Calculated properties

We ran hybrid DFT (HSE06) on interstitial H near the a-HfO2/a-SiO2 interface (0.5 Å into the amorphous SiO2 from interface 2, bonded to 1 O at charge +1, bonded to 1 Si at charge -1) (remark: one site in one model; a metastable level; the H stays a proton, with its electrons on the stack's own atoms; this method missed its lab check) and found that its (0/-1) charge transition level above the a-HfO2 VBM is 2.55 eV, its conduction band minimum of amorphous HfO2 minus the (0/-1) charge transition level is 3.01 eV, its (0/-1) charge transition level above the a-SiO2 VBM is 3.02 eV and its conduction band minimum of amorphous SiO2 minus the (0/-1) charge transition level is 4.45 eV.